Calculated properties

compound  symmetry  case  theory  computed bandgap [eV]
TiSSe  -  sheet  DFT-HSE06  0.0
trigonal Na<sub>2</sub>SnF<sub>6</sub>  P-31m  -  DFT-r2SCAN  6.2